Compound; Symmetry; Case; Functional; Remark; Distance from the Be atom to its nearest neighbour, N (charge +3) [Å]; Displacement of the Be atom from the lattice site (charge +3) [Å]; Distance from the Be atom to its nearest neighbour, N (charge +2) [Å]; Displacement of the Be atom from the lattice site (charge +2) [Å]; Distance from the Be atom to its nearest neighbour, N (charge 0) [Å]; Displacement of the Be atom from the lattice site (charge 0) [Å]
YAl3N4; No. 8; Be-on-Al substitution, ordered-alloy cell, site 2a, N coordination number 4, mean interatomic distance to these N atoms 1.92 Å; DD-RSH-CAM; this charge state isn't settled; 1.63; 0.44; 1.65; 0.36; 1.65; 1.04